Calculated properties

At the r²SCAN on HSE06 geometries level, the B–B complex (B_N–B_N) in hexagonal BN (at the measured lattice, charge -1, spin 1/2, about Cs symmetry, nucleus: B with 1 N at 1.38 Å and 2 B at 1.56 Å, 1.56 Å from the atom with the most spin) shows a boron-11 quadrupole coupling constant (QCC) of -3.47 MHz and a spin-up minus spin-down electron count in the atom's Voronoi cell of 0.014 electrons.